{"compound": "Ag(BF4)3", "space_group": "R3c", "method": "r2SCAN", "magnetization [T]": 0.11}
{"compound": "C26H32N6NiO8", "space_group": "P-1", "method": "r2SCAN+rVV10", "magnetization [T]": 0.037}
{"compound": "GdRhTe", "space_group": "F-43m", "method": "r2SCAN", "magnetization [T]": 1.16}
{"compound": "Y5Cu2Ga", "space_group": "I4/mcm", "method": "r2SCAN", "magnetization [T]": 0.049, "spin polarization ratio at the Fermi level [%]": -3}
{"compound": "Sr6P3F", "space_group": "Cmc21", "method": "r2SCAN+rVV10", "magnetization [T]": 0.067, "spin polarization ratio at the Fermi level [%]": 72}
{"compound": "MnFe3Rh4", "space_group": "P4/mmm", "method": "r2SCAN", "magnetization [T]": 1.96, "spin polarization ratio at the Fermi level [%]": -50}
{"compound": "La2MgFe2", "space_group": "Cmmm", "method": "r2SCAN", "magnetization [T]": 0.38, "spin polarization ratio at the Fermi level [%]": -12}
{"compound": "antiperovskite Co3GaN", "method": "r2SCAN", "magnetization [T]": 0.73, "spin polarization ratio at the Fermi level [%]": -48}
{"compound": "Y6WBi2", "space_group": "P-62m", "method": "r2SCAN+rVV10", "magnetization [T]": 0.030, "spin polarization ratio at the Fermi level [%]": -11}
{"compound": "LaCoNiGe2", "space_group": "I-4m2", "method": "r2SCAN", "magnetization [T]": 0.22, "spin polarization ratio at the Fermi level [%]": -1}
{"compound": "Rb3CeBi2Se6", "space_group": "C2/m", "method": "r2SCAN+rVV10", "magnetization [T]": 0.030}
{"compound": "Fe5(PO4)2(P2O7)2", "space_group": "P21", "method": "r2SCAN+U", "magnetization [T]": 0.11}
{"compound": "RaPuS3", "space_group": "Pnma", "method": "r2SCAN+rVV10", "magnetization [T]": 0.33}
{"compound": "Li4YPu3S8", "space_group": "R-3m", "method": "r2SCAN", "magnetization [T]": 0.51}
{"compound": "Pd6PtAu2", "space_group": "C2/m", "method": "r2SCAN", "magnetization [T]": 0.18, "spin polarization ratio at the Fermi level [%]": -53}
{"compound": "TiTaO4", "space_group": "Pc", "method": "r2SCAN+U", "magnetization [T]": 0.17}
{"compound": "C12H14N4NiO6", "space_group": "P-1", "method": "r2SCAN+rVV10", "magnetization [T]": 0.069}
{"compound": "Na4Y3MnS8", "space_group": "R-3m", "method": "r2SCAN", "magnetization [T]": 0.13, "spin polarization ratio at the Fermi level [%]": 100}
{"compound": "Sr2NiPt4Sb3", "space_group": "P-4m2", "method": "r2SCAN", "magnetization [T]": 0.055, "spin polarization ratio at the Fermi level [%]": -26}
{"compound": "RbSrCrCl6", "space_group": "P-31c", "method": "r2SCAN+U+rVV10", "magnetization [T]": 0.13}
{"compound": "FrAuNpSe3", "space_group": "Cmcm", "method": "r2SCAN+rVV10", "magnetization [T]": 0.19}
{"compound": "TiCrP", "space_group": "P-62m", "method": "r2SCAN", "magnetization [T]": 0.087, "spin polarization ratio at the Fermi level [%]": -59}
{"compound": "MgV3O(PO4)3", "space_group": "P21/m", "method": "r2SCAN+U", "magnetization [T]": 0.10}
{"compound": "Sr3CaIrO6", "space_group": "R-3c", "method": "r2SCAN", "magnetization [T]": 0.074}